First-principles data

half-Heusler HfRhAs was studied in r2SCAN, where its ε$_{∞}$ equals 15.9, its vibrational part of the static dielectric constant equals 5.13, its refraction index equals 3.99, its double refraction equals 0.000, its below-gap reflectance equals 0.359 and its optical polarizability equals 11.0 Å³ per formula unit.